Computed values

At the r2SCAN level, Rb$_{2}$GeSi$_{3}$O$_{9}$ [#176] shows a highest polar longitudinal frequency of 1146 cm-1.
According to r2SCAN, HfPtSn [F-43m] has a highest polar longitudinal frequency of 187 cm-1.
At the r2SCAN level, BiAgSr$_{3}$O$_{6}$ [#167] shows a highest polar longitudinal frequency of 573 cm-1.
According to r2SCAN and r2SCAN+rVV10, Se$_{2}$S [#1] has a highest polar longitudinal frequency of 377 cm-1.
At the r2SCAN+U and HSE06 level, Mn$_{2}$Sr$_{3}$O$_{6}$ [#139] shows a highest polar longitudinal frequency of 731 cm-1.
At the r2SCAN and r2SCAN+rVV10 level, Ba2OBr2 [Ibam] shows a highest polar longitudinal frequency of 410 cm-1.
At the r2SCAN and r2SCAN+rVV10 level, PtK$_{2}$As$_{2}$ [#63] shows a highest polar longitudinal frequency of 282 cm-1.
At the r2SCAN level, MgSrO$_{2}$ [#62] shows a highest polar longitudinal frequency of 687 cm-1.